compound & symmetry & case & theory & remark & result \\
\hline
rhombohedral Ta₅C₄Sb₂ & R-3m & Heᵢ & r2SCAN & - & binding energy of an extra helium atom to the host lattice -0.65 eV; excess volume of the cell with one added He atom over the pristine cell 109.3 Å^3; change in total magnetization of the cell upon insertion of one He atom 0.00 μ_B \\
hexagonal Zr₅Sn₃N & P6₃/mcm & Heᵢ & r2SCAN & in a cell of 18 atoms & binding energy of an extra helium atom to the host lattice -3.04 eV; excess volume of the cell with one added He atom over the pristine cell 8.3 Å^3 \\
Mg3Ni4P4 & Immm & interstitial He & r2SCAN & - & binding energy of an extra helium atom to the host lattice -2.46 eV; excess volume of the cell with one added He atom over the pristine cell 7.7 Å^3; change in total magnetization of the cell upon insertion of one He atom 0.00 μ_B \\
tetragonal CaSc₈Pt₁₀ & I4/m & Heᵢ & r2SCAN & - & binding energy of an extra helium atom to the host lattice -0.63 eV; excess volume of the cell with one added He atom over the pristine cell 2.7 Å^3; change in total magnetization of the cell upon insertion of one He atom 0.00 μ_B \\
monoclinic Gd₂Si₂O₇ & C2/m & Heᵢ & r2SCAN & in a cell of 11 atoms & binding energy of an extra helium atom to the host lattice -0.56 eV; excess volume of the cell with one added He atom over the pristine cell 2.4 Å^3 \\
hexagonal NaU₂Hf₄P₇ & P-6m2 & Heᵢ & r2SCAN & - & binding energy of an extra helium atom to the host lattice -0.54 eV; excess volume of the cell with one added He atom over the pristine cell 5.5 Å^3; change in total magnetization of the cell upon insertion of one He atom 0.00 μ_B \\
cubic LaNi₈P₂₄ & Pm-3 & Heᵢ & r2SCAN & - & binding energy of an extra helium atom to the host lattice -0.13 eV; excess volume of the cell with one added He atom over the pristine cell 0.9 Å^3; change in total magnetization of the cell upon insertion of one He atom 0.00 μ_B \\
cubic Ti₆PdGe & Pm-3 & Heᵢ & r2SCAN & - & binding energy of an extra helium atom to the host lattice -2.66 eV; excess volume of the cell with one added He atom over the pristine cell 6.4 Å^3; change in total magnetization of the cell upon insertion of one He atom -5.03 μ_B \\